Relaxed structures from a DFT study of Sc(CH3NCH2) adsorbed on Sc/Si-terminated ScSi(010) (axes c < a < b)

They can include metastable forms and reference structures, such as a clean host or a free molecule. Learned potentials proposed many of the starting structures, and made any amorphous part.

A slab (C2H5NSc33Si32, net moment 0.1 μB), relaxed in rev-vdW-DF2 with the first 32 atoms held:
73
Lattice="10.8048 0 0 -0.896 10.7675 0 0 0 27.5" pbc="T T F"
Sc 0.619 0.673 6
Sc 6.022 0.673 6
Sc 3.096 3.365 6
Sc 8.499 3.365 6
Sc 0.171 6.057 6
Sc 5.574 6.057 6
Sc 2.648 8.749 6
Sc 8.051 8.749 6
Si 3.321 0.673 6.562
Si 8.723 0.673 6.562
Si 0.395 3.365 6.562
Si 5.798 3.365 6.562
Si 2.873 6.057 6.562
Si 8.275 6.057 6.562
Si -0.053 8.749 6.562
Si 5.35 8.749 6.562
Si 4.559 2.019 8.182
Si 9.961 2.019 8.182
Si 1.634 4.711 8.182
Si 7.036 4.711 8.182
Si 4.111 7.403 8.182
Si 9.514 7.403 8.182
Si 1.186 10.095 8.182
Si 6.588 10.095 8.182
Sc 1.858 2.019 8.744
Sc 7.26 2.019 8.744
Sc 4.335 4.711 8.744
Sc 9.738 4.711 8.744
Sc 1.41 7.403 8.744
Sc 6.812 7.403 8.744
Sc 3.887 10.095 8.744
Sc 9.289 10.095 8.744
Sc 4.564 2.015 10.939
Sc 9.961 2.022 10.944
Sc 1.633 4.711 10.94
Sc 7.04 4.716 10.945
Sc 4.108 7.4 10.942
Sc 9.505 7.409 10.93
Sc 1.182 10.092 10.944
Sc 6.593 10.091 10.927
Si 1.85 2.003 11.484
Si 7.263 2.025 11.502
Si 4.352 4.718 11.48
Si 9.732 4.715 11.504
Si 1.406 7.408 11.502
Si 6.806 7.397 11.498
Si 3.883 10.089 11.499
Si 9.295 10.102 11.497
Si 3.087 3.374 13.029
Si 6.045 0.646 13.088
Si 0.157 6.07 13.146
Si 0.625 0.677 13.176
Si 8.483 3.368 13.165
Si 5.57 6.052 13.172
Si 8.051 8.749 13.152
Si 2.646 8.761 13.161
Sc 8.73 0.667 13.58
Sc 0.41 3.389 13.628
Sc 2.853 6.042 13.623
Sc 8.269 6.062 13.586
Sc 5.356 8.741 13.579
Sc -0.058 8.753 13.583
Sc 3.355 0.725 13.737
Sc 5.745 3.343 13.726
H 6.004 1.897 15.57
Sc 3.07 3.402 15.621
N 3.903 1.453 15.749
C 5.033 2.366 15.865
H 2.722 0.004 16.742
C 3.649 0.583 16.897
H 5.18 2.721 16.916
H 3.584 10.638 17.057
H 3.529 1.159 17.84

A slab (C2H5NSc33Si32, net moment 1.6 μB), relaxed in rev-vdW-DF2 with the first 32 atoms held:
73
Lattice="10.8048 0 0 -0.896 10.7675 0 0 0 27.5" pbc="T T F"
Sc 0.619 0.673 6
Sc 6.022 0.673 6
Sc 3.096 3.365 6
Sc 8.499 3.365 6
Sc 0.171 6.057 6
Sc 5.574 6.057 6
Sc 2.648 8.749 6
Sc 8.051 8.749 6
Si 3.321 0.673 6.562
Si 8.723 0.673 6.562
Si 0.395 3.365 6.562
Si 5.798 3.365 6.562
Si 2.873 6.057 6.562
Si 8.275 6.057 6.562
Si -0.053 8.749 6.562
Si 5.35 8.749 6.562
Si 4.559 2.019 8.182
Si 9.961 2.019 8.182
Si 1.634 4.711 8.182
Si 7.036 4.711 8.182
Si 4.111 7.403 8.182
Si 9.514 7.403 8.182
Si 1.186 10.095 8.182
Si 6.588 10.095 8.182
Sc 1.858 2.019 8.744
Sc 7.26 2.019 8.744
Sc 4.335 4.711 8.744
Sc 9.738 4.711 8.744
Sc 1.41 7.403 8.744
Sc 6.812 7.403 8.744
Sc 3.887 10.095 8.744
Sc 9.289 10.095 8.744
Sc 4.554 2.039 10.947
Sc 9.96 1.999 10.935
Sc 1.627 4.703 10.929
Sc 7.016 4.708 10.935
Sc 4.12 7.405 10.937
Sc 9.509 7.398 10.932
Sc 1.188 10.1 10.938
Sc 6.611 10.092 10.947
Si 1.855 2.022 11.513
Si 7.257 2.015 11.494
Si 4.318 4.726 11.525
Si 9.725 4.699 11.459
Si 1.405 7.396 11.494
Si 6.817 7.401 11.515
Si 3.912 10.119 11.462
Si 9.308 10.078 11.527
Si 2.676 8.774 13.026
Si 8.496 3.361 13.144
Si 0.138 6.017 13.07
Si 0.627 0.655 13.169
Si 6.028 0.681 13.159
Si 3.082 3.398 13.174
Si 5.552 6.064 13.171
Si 8.089 8.738 13.181
Sc 3.327 0.676 13.614
Sc 8.722 0.677 13.585
Sc 0.38 3.359 13.573
Sc 5.802 3.362 13.584
Sc 8.269 6.04 13.571
Sc 5.353 8.76 13.619
Sc 2.798 6.147 13.772
Sc 0.045 8.709 13.757
H -0.052 7.135 15.524
Sc 2.724 8.835 15.628
N 2.066 6.811 15.757
C 0.876 7.638 15.896
H 3.387 5.481 16.741
C 2.434 6.007 16.923
H 0.67 7.908 16.961
H 1.66 5.25 17.154
H 2.562 6.621 17.842

A slab (C2H5NSc33Si32, net moment 0.2 μB), relaxed in rev-vdW-DF2 with the first 32 atoms held:
73
Lattice="10.8048 0 0 -0.896 10.7675 0 0 0 27.5" pbc="T T F"
Sc 0.619 0.673 6
Sc 6.022 0.673 6
Sc 3.096 3.365 6
Sc 8.499 3.365 6
Sc 0.171 6.057 6
Sc 5.574 6.057 6
Sc 2.648 8.749 6
Sc 8.051 8.749 6
Si 3.321 0.673 6.562
Si 8.723 0.673 6.562
Si 0.395 3.365 6.562
Si 5.798 3.365 6.562
Si 2.873 6.057 6.562
Si 8.275 6.057 6.562
Si -0.053 8.749 6.562
Si 5.35 8.749 6.562
Si 4.559 2.019 8.182
Si 9.961 2.019 8.182
Si 1.634 4.711 8.182
Si 7.036 4.711 8.182
Si 4.111 7.403 8.182
Si 9.514 7.403 8.182
Si 1.186 10.095 8.182
Si 6.588 10.095 8.182
Sc 1.858 2.019 8.744
Sc 7.26 2.019 8.744
Sc 4.335 4.711 8.744
Sc 9.738 4.711 8.744
Sc 1.41 7.403 8.744
Sc 6.812 7.403 8.744
Sc 3.887 10.095 8.744
Sc 9.289 10.095 8.744
Sc 4.56 2.013 10.936
Sc 9.961 2.024 10.938
Sc 1.638 4.71 10.941
Sc 7.046 4.719 10.938
Sc 4.107 7.397 10.941
Sc 9.506 7.407 10.934
Sc 1.182 10.09 10.943
Sc 6.589 10.096 10.931
Si 1.854 2.008 11.487
Si 7.258 2.022 11.501
Si 4.35 4.71 11.486
Si 9.74 4.715 11.504
Si 1.408 7.401 11.5
Si 6.807 7.404 11.493
Si 3.885 10.091 11.518
Si 9.291 10.102 11.492
Si 0.6 0.685 13.142
Si 6.032 0.675 13.139
Si 3.094 3.351 13.074
Si 8.499 3.371 13.155
Si 0.164 6.071 13.151
Si 5.571 6.062 13.16
Si 2.649 8.73 13.15
Si 8.05 8.755 13.152
Sc 8.721 0.677 13.58
Sc 0.417 3.39 13.624
Sc 5.786 3.376 13.635
Sc 2.862 6.025 13.629
Sc 8.27 6.066 13.585
Sc 5.356 8.743 13.582
Sc -0.056 8.761 13.585
Sc 3.302 0.673 13.737
H 2.379 0.213 15.722
Sc 3.137 3.189 15.767
H 4.178 0.272 15.981
C 3.251 0.913 15.964
N 3.064 1.738 17.092
C 3.098 1.155 18.413
H 2.267 0.438 18.56
H 4.042 0.6 18.587
H 3.013 1.939 19.18
